Computed values

[r2SCAN meta-GGA] orthorhombic SrCuO2, (010) in-plane biaxial strain of -1%: lowest optical-branch frequency at the BZ center (negative for an imaginary mode) = 82.32 cm-1